Calculated properties

## Be2SiS4 in #82
r²SCAN+rVV10 results
bulk elastic modulus: 73 GPa

## AlWSiON3 in #156
r²SCAN results
bulk elastic modulus: 98 GPa

## LaPd2Cd3 in #191
PBEsol results
bulk elastic modulus: 95 GPa

## In3HfO6 in #148
r²SCAN results
bulk elastic modulus: 150 GPa

## PrBiHf2O7 in #46
r²SCAN results
bulk elastic modulus: 124 GPa

## Cs9Sc(BO3)4 in C2
r²SCAN results
bulk elastic modulus: 22 GPa

## Hf4CN3 in #47
PBEsol results
bulk elastic modulus: 276 GPa

## ordered Sn0.5Ge0.5S in #11
r²SCAN+rVV10 results
bulk elastic modulus: 31 GPa